Computed values

r²SCAN-L predicts that HgMg2S2Te (P3m1, no. 156) (remark: doubtful: it includes the strain energy of another functional's geometry) has a ΔH_f of -0.95 eV atom⁻¹.

GGA-PBEsol gives InGa2AlSb4 (C2, no. 5) an average volume per atom of 30.1 Å³ per atom.

HSE predicts that BN (P-6m2, no. 187) (+3% uniaxial deformation along [1-100]) has a m_e* of 0.70 m_e.

vdW-DF gives BaCa2Ag2Ga2 (R-3m, no. 166) (remark: doubtful: it relaxed to a cell whose proportions differ from the given one's by over 8%) a density of states within about 0.2 eV of the Fermi energy of 0.940 states/eV per atom.

rVV10 predicts that CsRbZnH4 (Cmcm) (remark: doubtful: it includes the strain energy of another functional's geometry) has a ΔH_f of -0.17 eV atom⁻¹.

r²SCAN+rVV10 gives Sn2Re2STe7 (P3m1, no. 156) a theoretical bandgap energy of 0.00 eV.

HSE predicts that Mg3Be2Se4Te (Imm2, no. 44) has a theoretical lowest direct band-gap energy E_dir of 2.396 eV.

GGA-PBEsol predicts that KYO2 (P63/mmc, no. 194) (at 10 GPa) has a stiffness matrix element C33 of 201.2 GPa, a stiffness matrix element C44 of 52.34 GPa, a ν_H of 0.285, a polycrystalline longitudinal elastic wave velocity v_l of 6.877 km s⁻¹, a S-wave velocity of the polycrystalline material of 3.772 km s⁻¹ and a θ_D from elastic constants of 515.5 K.

HSE predicts that Ba2SrI6 (P-62m, no. 189) (-1.6% uniaxial deformation along [11-20]) has a theoretical lowest direct band-gap energy E_dir of 3.834 eV, a ΔE vs. the undeformed cell of 0.760 meV per atom and a uniaxial tensile stress (negative in compression) of -0.384 GPa.

GGA-PBEsol predicts that MnFeHfGa2 (I-4m2, no. 119) (in the MnFeHfSi2 lattice) (remark: doubtful) has a magnetocrystalline anisotropy energy (positive for an easy axis) of 0.247 meV per atom.

r²SCAN gives MgScPdNi (F-43m, no. 216) a lowest zone-center optical phonon frequency (negative if imaginary) of 116.3 cm⁻¹.

PET-MAD-S 1.6 (machine-learned potential) gives ζ′-Au5Sn ((11-20) biaxial strain, ε = -1.5%) a ΔE vs. the undeformed cell of 2.192 meV per atom and an avg. in-plane stress (+ = tension) of -1.224 GPa.